Calculated properties

Ca1 Mg2 [Fd-3m] was studied in r²SCAN, where its r2SCAN electron-phonon resistivity at room temperature in the lowest-resistivity direction equals 9.31 μΩ cm, its ρ_max/ρ_min over crystal directions in r2SCAN equals 1.00, its ρ_ph(77 K) from Ziman's formula with r2SCAN equals 1.31 μΩ cm, its temperature coefficient of resistivity (TCR) due to electron-phonon scattering at room temperature, calculated with r2SCAN equals 0.367 % per K, its electron transport lifetime τ_tr at room temperature (Drude model, r2SCAN) equals 18.8 fs and its unscreened plasma frequency ω_p from the r²SCAN functional equals 5.28 eV. Within r²SCAN, Cu1 Ni3 Si4 [Pm] is found to have a r2SCAN electron-phonon resistivity at room temperature in the lowest-resistivity direction of 11.09 μΩ cm, a ρ_max/ρ_min over crystal directions in r2SCAN of 1.16, a ρ_ph(77 K) from Ziman's formula with r2SCAN of 1.41 μΩ cm, a temperature coefficient of resistivity (TCR) due to electron-phonon scattering at room temperature, calculated with r2SCAN of 0.386 % per K, an electron transport lifetime τ_tr at room temperature (Drude model, r2SCAN) of 13.2 fs and an unscreened plasma frequency ω_p from the r²SCAN functional of 5.62 eV. In3 S4 [Fd-3m] was studied in r²SCAN, where its r2SCAN electron-phonon resistivity at room temperature in the lowest-resistivity direction equals 145.25 μΩ cm, its ρ_max/ρ_min over crystal directions in r2SCAN equals 1.00, its ρ_ph(77 K) from Ziman's formula with r2SCAN equals 27.90 μΩ cm, its temperature coefficient of resistivity (TCR) due to electron-phonon scattering at room temperature, calculated with r2SCAN equals 0.352 % per K, its electron transport lifetime τ_tr at room temperature (Drude model, r2SCAN) equals 2.7 fs and its unscreened plasma frequency ω_p from the r²SCAN functional equals 3.55 eV. Within r²SCAN, Ag8 Ca1 Na3 [R3m] is found to have a r2SCAN electron-phonon resistivity at room temperature in the lowest-resistivity direction of 7.83 μΩ cm, a ρ_max/ρ_min over crystal directions in r2SCAN of 1.21, a ρ_ph(77 K) from Ziman's formula with r2SCAN of 1.73 μΩ cm, a temperature coefficient of resistivity (TCR) due to electron-phonon scattering at room temperature, calculated with r2SCAN of 0.344 % per K, an electron transport lifetime τ_tr at room temperature (Drude model, r2SCAN) of 18.8 fs and an unscreened plasma frequency ω_p from the r²SCAN functional of 5.60 eV. Within r²SCAN, Mo2Tc [P-3m1] is found to have a r2SCAN electron-phonon resistivity at room temperature in the lowest-resistivity direction of 25.45 μΩ cm, a ρ_max/ρ_min over crystal directions in r2SCAN of 1.18, a ρ_ph(77 K) from Ziman's formula with r2SCAN of 4.54 μΩ cm, a temperature coefficient of resistivity (TCR) due to electron-phonon scattering at room temperature, calculated with r2SCAN of 0.359 % per K, an electron transport lifetime τ_tr at room temperature (Drude model, r2SCAN) of 2.9 fs and an unscreened plasma frequency ω_p from the r²SCAN functional of 7.72 eV. Within r²SCAN, Ta3MoTc3 [Cmmm] is found to have a r2SCAN electron-phonon resistivity at room temperature in the lowest-resistivity direction of 4.78 μΩ cm, a ρ_max/ρ_min over crystal directions in r2SCAN of 1.43, a phonon-limited electrical resistivity at 77 K from the Ziman formula of 0.63 μΩ cm, a temperature coefficient of resistivity (TCR) due to electron-phonon scattering at room temperature, calculated with r2SCAN of 0.378 % per K, an electron transport lifetime τ_tr at room temperature (Drude model, r2SCAN) of 34.7 fs and an unscreened plasma frequency ω_p from the r²SCAN functional of 5.14 eV. Zr2BeB3 [P6/mmm] was studied in r²SCAN, where its r2SCAN electron-phonon resistivity at room temperature in the lowest-resistivity direction equals 10.20 μΩ cm, its ρ_max/ρ_min over crystal directions in r2SCAN equals 1.46, its ρ_ph(77 K) from Ziman's formula with r2SCAN equals 0.67 μΩ cm, its temperature coefficient of the phonon-limited resistivity at room temperature equals 0.495 % per K, its electron transport lifetime τ_tr at room temperature (Drude model, r2SCAN) equals 18.5 fs and its unscreened plasma frequency ω_p from the r²SCAN functional equals 4.81 eV. Within r²SCAN, B4 Nb1 Sc1 [Immm] is found to have a r2SCAN electron-phonon resistivity at room temperature in the lowest-resistivity direction of 7.70 μΩ cm, a ρ_max/ρ_min over crystal directions in r2SCAN of 1.09, a phonon-limited electrical resistivity at 77 K from the Ziman formula of 0.41 μΩ cm, a temperature coefficient of resistivity (TCR) due to electron-phonon scattering at room temperature, calculated with r2SCAN of 0.511 % per K, an electron transport lifetime τ_tr at room temperature (Drude model, r2SCAN) of 33.8 fs and an unscreened plasma frequency ω_p from the r²SCAN functional of 4.24 eV. Within r²SCAN, Cu2 Mg1 Sc1 [Fm-3m] is found to have a r2SCAN electron-phonon resistivity at room temperature in the lowest-resistivity direction of 13.66 μΩ cm, a ρ_max/ρ_min over crystal directions in r2SCAN of 1.00, a ρ_ph(77 K) from Ziman's formula with r2SCAN of 2.45 μΩ cm, a temperature coefficient of resistivity (TCR) due to electron-phonon scattering at room temperature, calculated with r2SCAN of 0.356 % per K, an electron transport lifetime τ_tr at room temperature (Drude model, r2SCAN) of 10.6 fs and an unscreened plasma frequency ω_p from the r²SCAN functional of 5.81 eV. As1 Cu1 Li1 [F-43m] was studied in r²SCAN, where its r2SCAN electron-phonon resistivity at room temperature in the lowest-resistivity direction equals 10.07 μΩ cm, its ρ_max/ρ_min over crystal directions in r2SCAN equals 1.00, its ρ_ph(77 K) from Ziman's formula with r2SCAN equals 1.46 μΩ cm, its temperature coefficient of resistivity (TCR) due to electron-phonon scattering at room temperature, calculated with r2SCAN equals 0.370 % per K, its electron transport lifetime τ_tr at room temperature (Drude model, r2SCAN) equals 10.9 fs and its unscreened plasma frequency ω_p from the r²SCAN functional equals 6.68 eV. Within r²SCAN, Be4 Ni1 Zn1 [F-43m] is found to have a r2SCAN electron-phonon resistivity at room temperature in the lowest-resistivity direction of 10.47 μΩ cm, a ρ_max/ρ_min over crystal directions in r2SCAN of 1.00, a phonon-limited electrical resistivity at 77 K from the Ziman formula of 0.73 μΩ cm, a temperature coefficient of resistivity (TCR) due to electron-phonon scattering at room temperature, calculated with r2SCAN of 0.470 % per K, an electron transport lifetime τ_tr at room temperature (Drude model, r2SCAN) of 29.8 fs and an unscreened plasma frequency ω_p from the r²SCAN functional of 3.96 eV. Within r²SCAN, Zr5Zn2 [I4/mmm] is found to have a r2SCAN electron-phonon resistivity at room temperature in the lowest-resistivity direction of 50.60 μΩ cm, a ρ_max/ρ_min over crystal directions in r2SCAN of 2.84, a ρ_ph(77 K) from Ziman's formula with r2SCAN of 12.11 μΩ cm, a temperature coefficient of resistivity (TCR) due to electron-phonon scattering at room temperature, calculated with r2SCAN of 0.351 % per K, an electron transport lifetime τ_tr at room temperature (Drude model, r2SCAN) of 5.2 fs and an unscreened plasma frequency ω_p from the r²SCAN functional of 3.81 eV. LiMgHfB6 [P-6m2] was studied in r²SCAN, where its r2SCAN electron-phonon resistivity at room temperature in the lowest-resistivity direction equals 8.47 μΩ cm, its ρ_max/ρ_min over crystal directions in r2SCAN equals 3.24, its ρ_ph(77 K) from Ziman's formula with r2SCAN equals 0.75 μΩ cm, its temperature coefficient of the phonon-limited resistivity at room temperature equals 0.566 % per K, its electron transport lifetime τ_tr at room temperature (Drude model, r2SCAN) equals 19.6 fs and its unscreened plasma frequency ω_p from the r²SCAN functional equals 3.99 eV. Within r²SCAN, Au2 Ca1 Sc1 [Fm-3m] is found to have a r2SCAN electron-phonon resistivity at room temperature in the lowest-resistivity direction of 17.24 μΩ cm, a ρ_max/ρ_min over crystal directions in r2SCAN of 1.00, a ρ_ph(77 K) from Ziman's formula with r2SCAN of 3.80 μΩ cm, a temperature coefficient of resistivity (TCR) due to electron-phonon scattering at room temperature, calculated with r2SCAN of 0.343 % per K, an electron transport lifetime τ_tr at room temperature (Drude model, r2SCAN) of 7.2 fs and an unscreened plasma frequency ω_p from the r²SCAN functional of 6.29 eV. Within r²SCAN, B2 Ta1 W1 [I-4m2] is found to have a r2SCAN electron-phonon resistivity at room temperature in the lowest-resistivity direction of 13.89 μΩ cm, a ρ_max/ρ_min over crystal directions in r2SCAN of 1.43, a ρ_ph(77 K) from Ziman's formula with r2SCAN of 1.74 μΩ cm, a temperature coefficient of resistivity (TCR) due to electron-phonon scattering at room temperature, calculated with r2SCAN of 0.420 % per K, an electron transport lifetime τ_tr at room temperature (Drude model, r2SCAN) of 12.1 fs and an unscreened plasma frequency ω_p from the r²SCAN functional of 5.13 eV. Zr3BSe2 [P63/mmc] was studied in r²SCAN, where its r2SCAN electron-phonon resistivity at room temperature in the lowest-resistivity direction equals 18.36 μΩ cm, its ρ_max/ρ_min over crystal directions in r2SCAN equals 5.46, its ρ_ph(77 K) from Ziman's formula with r2SCAN equals 2.75 μΩ cm, its temperature coefficient of resistivity (TCR) due to electron-phonon scattering at room temperature, calculated with r2SCAN equals 0.413 % per K, its electron transport lifetime τ_tr at room temperature (Drude model, r2SCAN) equals 16.7 fs and its unscreened plasma frequency ω_p from the r²SCAN functional equals 3.40 eV. K2H [P-3m1] was studied in r²SCAN, where its r2SCAN electron-phonon resistivity at room temperature in the lowest-resistivity direction equals 8.05 μΩ cm, its ρ_max/ρ_min over crystal directions in r2SCAN equals 63.10, its ρ_ph(77 K) from Ziman's formula with r2SCAN equals 1.32 μΩ cm, its temperature coefficient of resistivity (TCR) due to electron-phonon scattering at room temperature, calculated with r2SCAN equals 0.479 % per K, its electron transport lifetime τ_tr at room temperature (Drude model, r2SCAN) equals 63.0 fs and its unscreened plasma frequency ω_p from the r²SCAN functional equals 2.55 eV. B8 Hg1 Ti5 [P-6m2] was studied in r²SCAN, where its r2SCAN electron-phonon resistivity at room temperature in the lowest-resistivity direction equals 8.07 μΩ cm, its ρ_max/ρ_min over crystal directions in r2SCAN equals 6.85, its ρ_ph(77 K) from Ziman's formula with r2SCAN equals 1.17 μΩ cm, its temperature coefficient of resistivity (TCR) due to electron-phonon scattering at room temperature, calculated with r2SCAN equals 0.433 % per K, its electron transport lifetime τ_tr at room temperature (Drude model, r2SCAN) equals 37.7 fs and its unscreened plasma frequency ω_p from the r²SCAN functional equals 3.39 eV. Mo1 Zn7 [Fm-3m] was studied in r²SCAN, where its r2SCAN electron-phonon resistivity at room temperature in the lowest-resistivity direction equals 17.24 μΩ cm, its ρ_max/ρ_min over crystal directions in r2SCAN equals 1.00, its ρ_ph(77 K) from Ziman's formula with r2SCAN equals 2.81 μΩ cm, its temperature coefficient of resistivity (TCR) due to electron-phonon scattering at room temperature, calculated with r2SCAN equals 0.359 % per K, its electron transport lifetime τ_tr at room temperature (Drude model, r2SCAN) equals 14.5 fs and its unscreened plasma frequency ω_p from the r²SCAN functional equals 4.42 eV. Within r²SCAN, Er1 Hg2 Li1 [Fm-3m] is found to have a r2SCAN electron-phonon resistivity at room temperature in the lowest-resistivity direction of 22.51 μΩ cm, a ρ_max/ρ_min over crystal directions in r2SCAN of 1.00, a ρ_ph(77 K) from Ziman's formula with r2SCAN of 5.07 μΩ cm, a temperature coefficient of resistivity (TCR) due to electron-phonon scattering at room temperature, calculated with r2SCAN of 0.343 % per K, a Drude transport lifetime τ_tr at room temperature of 5.6 fs and an unscreened plasma frequency ω_p from the r²SCAN functional of 6.21 eV. H1 Li4 Si2 [C2/m] was studied in r²SCAN, where its r2SCAN electron-phonon resistivity at room temperature in the lowest-resistivity direction equals 11.10 μΩ cm, its ρ_max/ρ_min over crystal directions in r2SCAN equals 5.93, its ρ_ph(77 K) from Ziman's formula with r2SCAN equals 1.30 μΩ cm, its temperature coefficient of resistivity (TCR) due to electron-phonon scattering at room temperature, calculated with r2SCAN equals 0.457 % per K, its electron transport lifetime τ_tr at room temperature (Drude model, r2SCAN) equals 24.8 fs and its unscreened plasma frequency ω_p from the r²SCAN functional equals 3.32 eV. Within r²SCAN, C3 O2 Zr8 [C2/m] is found to have a r2SCAN electron-phonon resistivity at room temperature in the lowest-resistivity direction of 62.90 μΩ cm. Os4 Re1 Zr5 [P4/m] was studied in r²SCAN, where its r2SCAN electron-phonon resistivity at room temperature in the lowest-resistivity direction equals 3.45 μΩ cm. Within r²SCAN, Os2 Ru1 Ti3 [P-3m1] is found to have a r2SCAN electron-phonon resistivity at room temperature in the lowest-resistivity direction of 4.56 μΩ cm, a ρ_max/ρ_min over crystal directions in r2SCAN of 1.00, a ρ_ph(77 K) from Ziman's formula with r2SCAN of 0.43 μΩ cm, a temperature coefficient of resistivity (TCR) due to electron-phonon scattering at room temperature, calculated with r2SCAN of 0.399 % per K, a Drude transport lifetime τ_tr at room temperature of 55.1 fs and an unscreened plasma frequency ω_p from the r²SCAN functional of 4.41 eV.